crystal	space group	case	experimental value	theory	remark	result
TiVS2	P-3m1	-	-	DFT-LDA	-	near-Fermi-level density of states (DOS, window half-width ≈ 0.4 eV) 0.740 states/eV per atom
tetragonal CoNb$_3$	P4/mmm, #123	lattice parameters set to Nb$_3$Ru values	-	v2-sregTM	-	near-Fermi-level density of states (DOS, window half-width ≈ 0.2 eV) 0.798 states/eV per atom; mean Fermi velocity ⟨v$_F$⟩ 4.463 10⁵ m/s; spin polarisation near the Fermi level 24.04 %; maximum local spin moment 1.392 μB
monoclinic TiS$_3$	P2$_1$/m, #11	+1.5% [010]/[001] shear strain	-	GLLB-SC	-	electron effective mass m* 0.77 m0
orthorhombic ZnCdSe$_2$	Pmc2$_1$, #26	-	-	PET-OMAD-S (machine-learned potential)	-	mean atomic volume 25.1 A^3/atom
monoclinic In$_7$P$_2$As$_3$Sb$_2$	Cm, #8	-	-	HSE06 hybrid DFT	-	computed minimum direct band gap 0.183 eV
orthorhombic Ti$_2$N$_2$S	Cmc2$_1$, #36	-	-	r2SCAN meta-GGA	-	mean atomic volume 18.0 A^3/atom
tetragonal ZrAl$_2$BaO$_6$	P4/mmm, #123	pressurized to 5 GPa	-	LAK	-	mean atomic volume 10.5 A^3/atom
La4Zn2Mg	R-3m	-	-	r2SCAN+SOC	-	mean atomic volume 29.6 A^3/atom
rhombohedral Zn$_5$Cd$_2$Te$_7$	R3m, #160	-	-	HSE06 hybrid DFT	-	computed band gap 1.79 eV
monoclinic AsOF	P2$_1$, #4	biaxially strained by +1% in the (010) plane, cell otherwise fixed	-	rev-vdW-DF2	-	electron effective mass m* 1.22 m0
BaPbHf2O6	Pmm2	-	-	DFT (PBEsol)	-	mean atomic volume 14.2 A^3/atom
PrAuO3	R-3c	-	-	r2SCAN+SOC	-	net magnetization 0.38 μB/atom
tetragonal W$_8$Nb	I4/mmm, #139	biaxially strained by +3% in the (001) plane, cell otherwise fixed	-	MACE-MPA-0 (machine-learned potential)	-	strain energy 65.47 meV atom⁻¹; average in-plane normal stress (+ tensile, − compressive) 19.64 GPa
cubic Li$_5$La	F-43m, #216	-	-	DFT (PBEsol)	-	lowest zone-centre optic mode frequency (negative when imaginary) 137.2 cm-1
post-perovskite MgGeO3	Cmcm	-	MgGeO3 (phase not stated): formation enthalpy = -1208.3 kJ/mol (298 K)	RPA@r2SCAN	-	E$_{form}$ -2.28 eV per atom
tetragonal SrLi$_2$GeSe$_4$	I-42m, #121	pressurized to 0.5 GPa	-	r2SCAN meta-GGA	-	computed band gap 1.67 eV
tetragonal Ag$_3$LiSc$_4$	P4/mmm, #123	-	-	rev-vdW-DF2	doubtful: it includes the strain energy of another functional's geometry	E$_{form}$ -0.16 eV per atom
tetragonal MoCo$_4$Ta$_5$	P4/mmm, #123	-	-	PET-OMat-S (machine-learned potential)	-	elastic stiffness c44 66.95 GPa; Voigt-Reuss-Hill Poisson ratio ν$_{VRH}$ 0.356; polycrystalline longitudinal elastic wave velocity v$_l$ 4.596 km s⁻¹; transverse sound velocity v$_t$ of the polycrystalline aggregate 2.175 km s⁻¹; θ$_D$ from the mean sound velocity 295.2 K
triclinic InSbTe$_4$	P-1, #2	-	-	DFT (PBEsol)	-	E$_{form}$ -0.10 eV per atom
hexagonal Co$_3$FeHf$_2$	P6$_3$/mmc, #194	-	-	DFT (PBEsol)	-	net magnetization 0.33 μB/atom
tetragonal Pd$_2$PtLi	P4/mmm, #123	-	-	HSE06 hybrid DFT	-	computed band gap 0.00 eV
hexagonal Ni$_7$Zr	P-6m2, #187	-	-	DFT-LDA	-	near-Fermi-level density of states (DOS, window half-width ≈ 0.2 eV) 1.601 states/eV per atom; spin polarisation near the Fermi level -36.55 %; maximum local spin moment 0.260 μB
rhombohedral Au$_2$La$_3$	R-3c, #167	-	-	WC	doubtful: it includes the strain energy of another functional's geometry	energy relative to the I4/mmm phase 78.04 meV atom⁻¹
trigonal Bi$_2$ZrHf$_3$As$_2$	P3m1, #156	-	-	HSEsol	-	near-Fermi-level density of states (DOS, window half-width ≈ 0.2 eV) 0.189 states/eV per atom
orthorhombic PtPdRb$_2$O$_4$	Amm2, #38	biaxially strained by -1.2% in the (100) plane	-	r2SCAN meta-GGA	-	cell length a 6.009 Å; b 4.715 Å; c-axis length 11.90 Å; mass density 5.283 g cm⁻³; mean distance to the closest neighbouring atom 2.172 Å; minimum first-shell coordination distance d$_{min}$ of O 1.963 Å
orthorhombic NbTaN$_2$	Imm2, #44	-	-	PET-MAD-S 1.6 (machine-learned potential)	-	bulk elastic modulus 274 GPa
MnCo5Ga2	I4/mmm	-	-	PET-OMat-S (machine-learned potential)	-	bulk elastic modulus 161 GPa
rhombohedral Al$_2$NiRu$_4$W	R-3m, #166	biaxially strained by +2.4% in the (10-10) plane	-	r2SCAN meta-GGA	-	near-Fermi-level density of states (DOS, window half-width ≈ 0.2 eV) 0.678 states/eV per atom; strain energy 21.48 meV atom⁻¹; average in-plane normal stress (+ tensile, − compressive) 10.22 GPa
monoclinic Ti$_3$ZrHf$_4$O$_4$	Cm, #8	biaxially strained by -0.8% in the (010) plane	-	DFT (PBEsol)	-	near-Fermi-level density of states (DOS, window half-width ≈ 0.4 eV) 0.372 states/eV per atom; strain energy 2.243 meV atom⁻¹; average in-plane normal stress (+ tensile, − compressive) -3.181 GPa
monoclinic C$_{10}$H$_{24}$P$_2$O$_4$	C2/m, #12	pressurized to 2 GPa	-	r2SCAN+D3(BJ)	doubtful	c-axis length 7.943 Å
tetragonal Nb$_3$Ta$_5$	P4/mmm, #123	-	-	WC	-	near-Fermi-level density of states (DOS, window half-width ≈ 0.2 eV) 1.478 states/eV per atom
Mn2HgGa	P4/mmm	-	-	DFT (PBEsol)	-	near-Fermi-level density of states (DOS, window half-width ≈ 0.2 eV) 0.630 states/eV per atom; mean Fermi velocity ⟨v$_F$⟩ 3.592 10⁵ m/s; spin polarisation near the Fermi level -28.32 %; maximum local spin moment 2.831 μB